Simulation summary

PET-MAD-S 1.6 (machine-learned potential) run on Li2 Mg1 S4 Si1 (I4̄), (001) in-plane biaxial strain of +1% finished: average volume per atom = 20.4 Å3/atom
MACE-MPA-0 (machine-learned potential) run on Cu2 La2 S5 (P4₂/m) finished: single-crystal elastic constant C44 = 16.71 GPa, ν_VRH = 0.364, vL (polycrystal) = 4.546 km/s, isotropic aggregate VS = 2.100 km/s, elastic-constant Debye temperature TD = 250.3 K
DFT-HSE06 run on As2 Fe2 O7 (P2₁/c) (remark: doubtful: it includes the strain energy of another functional's geometry) finished: heat of formation = -1.39 eV per atom
DFT-PBEsol run on S3 Sc2 (Fddd), under uniaxial strain of +1.6% in the [001] direction finished: average volume per atom = 20.7 Å3/atom